Formula  Space group  Case  Theory  Result
intermetallic Cu24Al7Sn  Pm-3m  Sn as a dilute alloying solute  r²SCAN  solution energy E_sol of the solute 0.61 eV; dissolution energy per dopant atom at saturation 0.61 eV; dopant relaxation volume 7.8 Å3; vacancy–solute binding energy Eb 0.26 eV
manganese niobium nitride (MnNb35N18)  Cm  Mn as a dilute alloying solute  r²SCAN  solution energy E_sol of the solute 0.88 eV; dissolution energy per dopant atom at saturation 0.88 eV; dopant relaxation volume -2.3 Å3; vacancy–solute binding energy Eb 0.45 eV
Y7AmB16  P6/mmm  dilute Am solute  r²SCAN  solution energy E_sol of the solute 1.23 eV; dissolution energy per dopant atom at saturation 1.23 eV; dopant relaxation volume 1.5 Å3; vacancy–solute binding energy Eb 0.26 eV
Mo8Si15P  P4mm  dilute P solute  r²SCAN  solution energy E_sol of the solute -0.22 eV; dissolution energy per dopant atom at saturation 0.46 eV; dopant relaxation volume -0.6 Å3
intermetallic Ti16Ru15Ag  Fm-3m  Ag as a dilute alloying solute  r²SCAN  solution energy E_sol of the solute 1.10 eV; dissolution energy per dopant atom at saturation 1.12 eV; dopant relaxation volume 4.3 Å3; vacancy–solute binding energy Eb 0.10 eV
nickel ruthenium boride (NiRu7B16)  Imm2  Ni as a dilute alloying solute  r²SCAN  solution energy E_sol of the solute 0.62 eV; dissolution energy per dopant atom at saturation 1.12 eV; dopant relaxation volume -2.6 Å3; vacancy–solute binding energy Eb 0.14 eV
Zr35Po  P-6m2  dilute Po solute  r²SCAN  solution energy E_sol of the solute -0.46 eV; dissolution energy per dopant atom at saturation 1.05 eV; dopant relaxation volume 0.7 Å3; vacancy–solute binding energy Eb 0.46 eV
intermetallic LaAg35  P-6m2  La as a dilute alloying solute  DFT-LDA  solution energy E_sol of the solute 0.02 eV; dissolution energy per dopant atom at saturation 1.20 eV; dopant relaxation volume 16.6 Å3